DFT results

GaVTa (No. 74), (100)-plane biaxial strain: +0.5% by r2SCAN-L => DOS near E_F (about ±0.2 eV) 0.725 states/eV per atom
BaLiCu2 (R3m) by r2SCAN meta-GGA => DOS near E_F (about ±0.2 eV) 0.619 states/eV per atom, avg. Fermi velocity v_F 3.505 10⁵ m/s, orientationally averaged unscreened plasma frequency 3.584 eV, Drude plasma frequency for light polarized in the basal plane 4.089 eV, c-axis unscreened plasma energy 2.254 eV, product of resistivity and electron mean free path, averaged over directions 17.97 10⁻¹⁶ Ω m²
In4NAs2P (No. 160) by DFT (PBEsol) => DOS near E_F (about ±0.2 eV) 0.112 states/eV per atom
SnY2S (No. 166), at the lattice parameters of Y2GeS by HSE06 hybrid DFT => DOS near E_F (about ±0.2 eV) 0.335 states/eV per atom, avg. Fermi velocity v_F 5.066 10⁵ m/s
PdPtTi2 (No. 65) by HISS => DOS near E_F (about ±0.2 eV) 0.812 states/eV per atom, avg. Fermi velocity v_F 4.339 10⁵ m/s
Zr3CN (No. 148) by HISS => DOS near E_F (about ±0.2 eV) 0.485 states/eV per atom
B2 AlNi by vdW-DF3-opt2 => DOS near E_F (about ±0.2 eV) 0.407 states/eV per atom, avg. Fermi velocity v_F 7.176 10⁵ m/s
full-Heusler Co2MnGe, (001)-plane biaxial strain: -3% by DFT-LDA => DOS near E_F (about ±0.2 eV) 0.543 states/eV per atom, avg. Fermi velocity v_F 3.389 10⁵ m/s, degree of spin polarisation around E_F 19.28 %, largest on-site spin moment 2.834 Bohr magnetons; vs expt.: unstrained Co2MnGe (Fm-3m): ordered moment = 3.61 μB (for Mn, spin moment, neutron scattering)
ZnSiAs2 (No. 160), +2% biaxial strain parallel to (11-20), zero out-of-plane strain by SG4 => DOS near E_F (about ±0.2 eV) 0.160 states/eV per atom, avg. Fermi velocity v_F 4.326 10⁵ m/s, E_strained − E_unstrained 8.026 meV per atom, mean in-plane stress (negative in compression) 2.897 GPa
In3NAs2 (No. 156), -3% uniaxial deformation along [0001] by v2-sregTM => DOS near E_F (about ±0.2 eV) 0.104 states/eV per atom
V2B3 (No. 63), (001)-plane biaxial strain: +2% by DFT-LDA => DOS near E_F (about ±0.2 eV) 0.418 states/eV per atom
Ni4AlCa (No. 216), at the lattice parameters of CaMgNi4 by r2SCAN meta-GGA => DOS near E_F (about ±0.2 eV) 0.729 states/eV per atom